Calculated properties

PET-OMat-S (machine-learned potential) run on tungsten molybdenum silicide (WMo4Si3) (I4/mcm) finished: energy of formation = -0.36 eV/atom